compound  symmetry  functional  remark  result
SrC2N2Te2  C2/c, monoclinic  GGA-PBEsol  -  average distance from the Te site to the atoms in its nearest-neighbour shell 2.011 Å
CoNiGeSi  P21  GGA-PBEsol  -  DOS within ~0.2 eV of E_F 0.447 states/eV per atom
K2TeI6  Fm-3m, cubic  vdW-DF  doubtful  harmonic mean of the directional hole effective masses 0.880 m0
CuS  P63mc  GGA-PBEsol  -  DOS within ~0.2 eV of E_F 0.745 states/eV per atom; mean Fermi velocity ⟨v_F⟩ 4.486 10⁵ m/s; arithmetic mean of the Voigt and Reuss shear moduli 17.84 GPa; E_Hill 50.32 GPa; stiffness matrix element C11 103.8 GPa; stiffness matrix element C12 80.60 GPa